[HSE06 on r2SCAN geometries] amorphous InGaZnO4 cooled from the melt at 270 K/ps, Zn atom (bonded to 4 O at 1.88 to 2.16 Å), defect-free, quenched sample 6 (remark: such values missed their lab check; a learned potential made the glass): ⁶⁷Zn quadrupolar coupling constant C_Q = 36.3 MHz